DFT results

At the transition-state theory on r2SCAN+rVV10 level, MoCl5 adsorbed on a full inhibitor layer of trimethoxy(phenyl)silane (bound by SiPh(OMe)3 + H* → SiC8H11O2* + CH4O; 2.1 per nm²), less one molecule per cell, on OH-terminated amorphous SiO2 (4.1 OH nm⁻²) (surface cell area 1.45 nm², p = 10 Pa) (remark: not checked against measurements; one patch of a glass that a learned potential made; the reference layer relaxed to a lower form; the slab has a lower form; with estimated vibrations) shows a log₁₀ of the equilibrium fractional surface coverage of the undissociated molecule at 400 °C, reactions excluded of -4.8.